{"compound": "TlScSe2", "space_group": "P63/mmc, hexagonal", "system": "temperature: 900, bands: hse06, carriers: electrons, doping: 19", "method": "r²SCAN's bands fitted to HSE06's (with spin-orbit coupling)", "band gap used in the calculation (HSE06 with spin-orbit coupling) [eV]": 0.91}
{"compound": "Cu2MgO4", "space_group": "I41/amd, tetragonal", "method": "r²SCAN's bands fitted to HSE06's (with spin-orbit coupling)", "band gap used in the calculation (HSE06 with spin-orbit coupling) [eV]": 2.42}
{"compound": "ordered Mg0.25Cd0.75Sb2", "space_group": "C222, orthorhombic", "system": "temperature: 600, bands: hse06, carriers: holes, doping: 19", "method": "r²SCAN's bands fitted to HSE06's (with spin-orbit coupling)", "band gap used in the calculation (HSE06 with spin-orbit coupling) [eV]": 0.62}
{"compound": "Bi2MgTe4", "space_group": "R-3m", "method": "r²SCAN's bands fitted to HSE06's (with spin-orbit coupling)", "band gap used in the calculation (HSE06 with spin-orbit coupling) [eV]": 0.24}